Within DFT (PBEsol), Ti2TaNbB8 [Pmmm] (+1.5% isotropic strain within the (100) plane) is found to have a theoretical band gap Eg of 0.0 eV.